## Ti6NO2 (P-31m)
DFT (PBEsol) results
heat of formation: -1.78 eV atom⁻¹

## HfPtGe (P-62m, hexagonal)
r2SCAN+SOC results
remark: doubtful: it includes the strain energy of another functional's geometry
heat of formation: -0.90 eV atom⁻¹

## CoNiAg14 (Cmmm, orthorhombic)
HSE06 hybrid DFT results
remark: doubtful: it includes the strain energy of another functional's geometry
heat of formation: 0.10 eV atom⁻¹

## PoSe3 (Im-3m)
PET-MAD-S 1.6 (machine-learned potential) results
heat of formation: 0.20 eV atom⁻¹

## WRu3SiGe (I4/mmm, tetragonal)
SCAN+rVV10 results
remark: doubtful: it includes the strain energy of another functional's geometry
heat of formation: -0.35 eV atom⁻¹

## Ni2AuSn4 (R-3m, rhombohedral)
HSE06 hybrid DFT results
remark: doubtful: it includes the strain energy of another functional's geometry
heat of formation: -0.23 eV atom⁻¹

## Fe3Co2PtNi6 (Pm, monoclinic)
r2SCAN meta-GGA results
heat of formation: -0.09 eV atom⁻¹

## Ni3GaTe2 (P6_3/mmc, hexagonal)
SevenNet-0 (machine-learned potential) results
remark: doubtful: it includes the strain energy of another functional's geometry
heat of formation: -0.33 eV atom⁻¹